First-principles data

Task: estimate the r²SCAN result for H trapped at a vacancy in W [Im-3m] (H next to 5 W) (remark: it has a very soft mode at the vacancy, so its vibrations are rough).
Answer: E_bind(H_i–vacancy) incl. ZPE (attraction positive) 1.42 eV

Q: What does r2SCAN+rVV10 on rescaled r2SCAN geometries give for H bound to the Ti vacancy in TiSi2 [Fddd] (H coordinated by 2 Si and 1 Ti) (remark: not checked against measurements)?
A: The binding energy of interstitial hydrogen to the vacancy excluding ZPE (positive for attraction) is 0.25 eV and the E_b(H–vacancy) for interstitial H (positive = bound, incl. r²SCAN ZPE) is 0.29 eV.